Computed values

PBEsol predicts that a (10-10)-oriented surface of hexagonal Al3Ga2RuSc3 (space group P-62m, hexagonal) (11.4-Å-thick slab) has a surface energy of 1.71 J/m².

PBEsol predicts that tetragonal In2SSn (space group I-42d, tetragonal) has a bulk modulus of 42 GPa.

PET-MAD-S 1.6 (machine-learned potential) predicts that a (0 1 0)-oriented surface of monoclinic Mo3Ti (space group P2_1/m, monoclinic) (8.8-Å-thick slab) has a surface energy of 2.85 J/m².

HSEsol predicts that a neutral Cu-on-Pd antisite in Sr2PdCuAs2 (space group P-6m2) (24-atom cell) has a density of states within about 0.4 eV of the Fermi level of 0.133 states/eV per atom.

r2SCAN predicts that triclinic CsH2N (space group P1, triclinic) has a lattice constant a of 4.216 Å, a lattice constant b of 4.526 Å and a lattice constant c of 4.554 Å.

PBEsol predicts that monoclinic In4Ir6Sc3Zr (space group Pm, monoclinic) has a computed band gap of 0.00 eV.

PBE0+SOC gives a neutral Sb-on-P antisite defect (site 3 of 3) in trigonal As2Ga8P3Sb3 (space group P3m1, trigonal) (48-atom simulation cell) a computed widest gap near the Fermi level of 0.359 eV and a computed gap between filled and empty levels of 0.359 eV.

HISS gives In replacing Nb in D022 niobium trialuminide (doped with 20% indium) a density of states within about 0.4 eV of the Fermi level of 0.318 states/eV per atom.

r2SCAN gives a (11-20)-oriented surface of hexagonal BiFS (space group P6_3mc, hexagonal) (8.1-Å-thick slab) a surface energy of 0.42 J/m².

WC gives Au replacing Rh in rhombohedral Al3Hf2Rh (space group R-3m, rhombohedral) (1-in-4 replacement) (remark: doubtful: it includes the strain energy of another functional's geometry) a substitution energy of 0.74 eV.

r2SCAN gives a (1 0 0)-oriented surface of monoclinic Cu2Ge3O8 (space group C2/m, monoclinic) (4.8-Å-thick slab) (remark: not the ground state) a magnetic moment of 0.15 μB per atom.

PET-MAD-S 1.6+D3(BJ) (machine-learned potential) gives ZrPtSe4 (space group C2/m) a bulk modulus of 32 GPa.

BEEF-vdW gives the (100) surface of ZrAu2 (space group I4/mmm) (8.9 Å film) a density of states within about 0.2 eV of the Fermi level of 0.694 states/eV per atom.

LDA gives the neutral Sc vacancy (6-fold site) in rhombohedral CaMgO8Sc4 (space group R3m, rhombohedral) (28-atom cell, chemical potentials of the pure elements) (remark: doubtful: it includes the strain energy of another functional's geometry) a formation energy of 13.75 eV.

HSE06 gives Mg2Ir3Zn3 (space group Amm2) a density of states within about 0.4 eV of the Fermi level of 0.366 states/eV per atom.

r²SCAN+D3(BJ) predicts that a 2D sheet of Janus SSeSn (space group P3m1, trigonal) (1L nanosheet) (remark: doubtful) has an ionization energy of 6.65 eV.